{"compound": "Ho2Zn(SO4)2(TeO3)2(001) surface", "space_group": "P-1, triclinic", "system": "Ho-terminated, with O beneath, from the bulk band edges", "method": "r²SCAN", "remark": "4f levels left out", "E_vac − E_VBM [eV]": 7.65}
{"compound": "Rb3Cr(OH)6", "space_group": "R-3c", "system": "(10-14) surface, ending in H over Rb0.5OH2 (out of RbO2H2), Rb0.5O (out of RbO2H2), O and RbCr, from the bulk band edges", "method": "HSE06", "E_vac − E_VBM [eV]": 4.56}
{"compound": "CaFe4O6(001) surface", "space_group": "Cmcm, orthorhombic", "system": "terminated by half a layer of O, with Fe beneath, from the bulk band edges", "method": "r2SCAN+U", "E_vac − E_VBM [eV]": 4.59}
{"compound": "Hf2NiRuSb2(110) surface", "space_group": "I-42d, tetragonal", "system": "Hf2NiRuSb2-terminated, with Hf2NiRuSb2 beneath, from the bulk band edges", "method": "r²SCAN", "E_vac − E_VBM [eV]": 4.15}